Calculated properties

BaCaAl4O8 (Imm2); r2SCAN for the defects, against the other code's G0W0 band edges; n-type doping limit below the G0W0 CBM 0.28 eV